Calculated properties

wurtzite gallium nitride, N-N pair (N_{i}–N_{i}), charge 0, C1 symmetry, local vibrational mode: the 6th highest of 7 found about its light atoms, shared by the defect's N and N, in a phonon gap by r2SCAN (remark: its lab check passed, but had no case like this) -> isotope shift of the harmonic wavenumber (¹⁵N in place of ¹⁴N at both of the defect's N) -7.1 cm-1
w-aluminum nitride, B-B pair (B_{Al}–B_{Al}), charge +1, C1 symmetry, local vibrational mode: the highest of 2 by r2SCAN -> isotope shift of the harmonic wavenumber (¹⁰B in place of ¹¹B at both of the defect's B) 28.9 cm-1
ZB gallium arsenide, C-Ga pair (C_{As}–Ga_{As}), charge -1, Cs symmetry, local vibrational mode: the 3rd highest of 3 by r2SCAN (remark: the structure may be metastable in r2SCAN; a nearby empty level may soften the modes too much; may depend on the cell's size and k-points) -> isotope shift of the harmonic wavenumber (¹³C in place of ¹²C at the defect's C) -20.5 cm-1
zinc-blende indium phosphide in F-43m, N-vacancy pair (N_{P}–V_{P}), charge +1, C1 symmetry, local vibrational mode: the 2nd highest of 3 by r2SCAN (remark: the structure may be metastable in r2SCAN) -> isotope shift of the harmonic wavenumber (¹⁵N in place of ¹⁴N at the defect's N) -13.4 cm-1
monoclinic HfO2 in P21/c, Si on Hf's site next to W on Hf's site, charge 0, C1 symmetry, local vibrational mode: the 2nd highest of 2, mainly a stretch of O-Si by r2SCAN (remark: its lab check passed, but had no case like this; may lie within the host's longitudinal optical band) -> isotope shift of the harmonic wavenumber (³⁰Si in place of ²⁸Si at the defect's Si) -6.7 cm-1, isotope shift of the harmonic wavenumber (¹⁸O in place of ¹⁶O at an O 1.66 Å from the defect's Si) -27.1 cm-1
diamond-cubic germanium in Fd-3m, B-N pair (B_{Ge}–N_{Ge}), at the measured lattice, charge 0, C3v symmetry, local vibrational mode: the 2nd highest of 3, 2-fold degenerate by r2SCAN -> isotope shift of the harmonic wavenumber (¹⁵N in place of ¹⁴N at the defect's N) -17.0 cm-1
4H-silicon carbide, C-Sc pair (C_{Si}–Sc_{Si}), 4H polytype, charge -1, C1 symmetry, local vibrational mode: the highest of 5, mostly of atoms other than the defect's C, in a phonon gap by r2SCAN (remark: its lab check passed, but had no case like this) -> isotope shift of the harmonic wavenumber (¹³C in place of ¹²C at the defect's C) -1.4 cm-1, isotope shift of the harmonic wavenumber (¹³C in place of ¹²C at a C 1.65 Å from the defect's C) -14.4 cm-1
rock-salt magnesium oxide, Al-B pair (Al_{Mg}–B_{Mg}), charge +2, Cs symmetry, local vibrational mode: the 3rd highest of 4, mostly of atoms other than the defect's B and Al by r2SCAN (remark: its lab check passed, but had no case like this) -> isotope shift of the harmonic wavenumber (¹⁰B in place of ¹¹B at the defect's B) 2.2 cm-1